First-principles data

formula  system  theory  remark  IR intensity per cell from the dynamic dipole normal to the surface [km/mol]
β-Si3N4(0001) surface terminated with 6.0 NH2 and 6.0 NH per nm²  band of the scissor of CH2 bonded to C and N (mixed with the antisymmetric deformation of CH3 bonded to C; the higher in wavenumber of 2 such; one mode per cell) at the reacting site before the step N-Hf(NH2)(NEtMe)2* + NH3 → N-Hf(NH2)2(NEtMe)* + HNEtMe (earlier: Hf(NEtMe)4 binds at N-H and loses NEtMe as HNEtMe, then NH3 replaces the grafted group's NEtMe with NH2, releasing HNEtMe), A_cell = 1.5 nm²  rev-vdW-DF2  not checked against measurements  0.2
(101) surface of α-cristobalite SiO2 with 4.9 Q³ silanols/nm²  band of the Si-O stretch of OH bonded to Si (mixed with the bend of OH bonded to Si; motion of the slab's own bonds; 6 modes per cell) at the reacting site before the step O-H* + SiMe3(NEt2) → O-SiMe2(NEt2)* + CH4, A_cell = 1.6 nm²  PBEsol  not checked against measurements  380